First-principles data

r2SCAN shifted to the HSE06 gap gives K₃Tl₃CoO₈ (R-3m) a static refractive index n(0) of 2.14, a high-frequency dielectric constant of 4.57, a RI at 589 nm of 2.27, a birefringence in the long-wavelength limit of 0.282, a 589 nm birefringence of 0.348 and a photon energy hν at the 1 per micron onset of direct absorption of 2.80 eV.